* HfZrBa2O6 (P4/mmm, no. 123), started as P4/mmm: HSE06@PBE calculated Eg 5.09 eV
* TiZrMg2S6 (R3, no. 146), -1% uniaxial strain along [11-20]: HSEsol calculated Eg 1.93 eV
* Mg2ZnO3 (P-3m1), +1.6% uniaxial strain along [1-100]: HSE06@PBE calculated Eg 4.91 eV
* InCu7O4 (P2/m), +3% biaxial strain in the (100) plane: PBE0 calculated Eg 1.44 eV
* PtNbSe4 (P2/m, no. 10), on the lattice of NbPtS4: PBE calculated Eg 0.00 eV
* Ni2PtRu2Si10 (R3m, no. 160): PBEsol calculated Eg 0.00 eV
* epsilon-TaN (P-62m, no. 189), +3% biaxial strain in the (0001) plane: r2SCAN calculated Eg 0.00 eV [experiment: unstrained TaN (ε, hexagonal, P-62m): band gap 0 eV (a metal, no gap)]
* Ti3HfO8 (Cm, no. 8), -1.5% biaxial strain in the (100) plane: LAK calculated Eg 3.33 eV